| formula | space group | theory | remark | highest Γ-point phonon frequency [1/cm] |
|---|---|---|---|---|
| tetragonal HfAuGeSi | P4/nmm, no. 129 | MACE-MPA-0 (machine-learned potential) | without LO-TO splitting | 238 |
| monoclinic GaB4AsSb4 | Cm, no. 8 | MACE-MPA-0 (machine-learned potential) | without LO-TO splitting | 465 |
| LiAlS2 | R3m | LDA | without LO-TO splitting | 509 |
| TaV2C2 | Immm | GGA-PBEsol | without LO-TO splitting | 727 |
| rhombohedral Hg2Zn2SSe3 | R3m, no. 160 | Stillinger-Weber (force field) | without LO-TO splitting | 418 |
| trigonal Mg2Ga2O2Se3 | P-3m1, no. 164 | optPBE-vdW | without LO-TO splitting | 677 |
| orthorhombic TaNbPt8 | Cmmm, no. 65 | PET-OMAD-S (machine-learned potential) | without LO-TO splitting | 251 |
| Mg2SnSe4 | I-42m | PET-MAD-S 1.6+D3(BJ) (machine-learned potential) | without LO-TO splitting | 293 |
| triclinic NbVPt14 | P-1, no. 2 | SevenNet-0 (machine-learned potential) | without LO-TO splitting | 160 |
| hexagonal SrPdTl | P-62m, no. 189 | GGA-PBEsol | without LO-TO splitting | 134 |
| rhombohedral Y2CoCuO6 | R-3, no. 148 | PET-OMat-S (machine-learned potential) | without LO-TO splitting | 574 |
| tetragonal Na2ZnSiTe4 | I-4, no. 82 | PET-OMat-S (machine-learned potential) | without LO-TO splitting | 339 |
| monoclinic Sc2CoNiO6 | P2_1/c, no. 14 | MACE-MPA-0 (machine-learned potential) | without LO-TO splitting | 535 |
| orthorhombic PtCuF4 | Immm, no. 71 | GGA-PBEsol | without LO-TO splitting | 576 |
| cubic NbCu2Al | Fm-3m, no. 225 | PET-OMat-S (machine-learned potential) | without LO-TO splitting | 259 |
| cubic Zr2PdZn | Fm-3m, no. 225 | GGA-PBEsol | without LO-TO splitting | 183 |